{"formula": "PtV/amorphous zirconia", "xc": "r2SCAN with HSE06 band edges", "remark": "a learned potential made the glass; doubtful", "barrier height Φ_Bp [eV]": 3.61}
{"formula": "CaLa/amorphous hafnium oxide", "xc": "r2SCAN with HSE06 band edges", "remark": "a learned potential made the glass; doubtful", "barrier height Φ_Bp [eV]": 4.57}
{"formula": "Pt3Ni/amorphous alumina", "xc": "r2SCAN with HSE06 band edges", "remark": "a learned potential made the glass; doubtful", "barrier height Φ_Bp [eV]": 3.26}
{"formula": "Mg3Be/amorphous hafnium silicate", "xc": "r2SCAN with HSE06 band edges", "remark": "a learned potential made the glass; doubtful", "barrier height Φ_Bp [eV]": 5.06}